First-principles data

compound & system & functional & remark & Bader charge on Ir in the ground state [e] & Bader charge on core-ionised Ir, counting the hole's positive charge [e] \\
\hline
Ir(111)-(2×2)-O (θ = 1/4, fcc sites) & surface Ir atom (bonded to 9 Ir, and to P of the adsorbate; 1.1 Å below the adsorbate-free surface's top heavy atom) beside reacted PCl3 (split into Cl2P (on Ir and O) and Cl (on Ir)), θ = 0.98 nm⁻² & r²SCAN on r²SCAN+rVV10 geometries & other products may be lower & -0.12 & -0.27 \\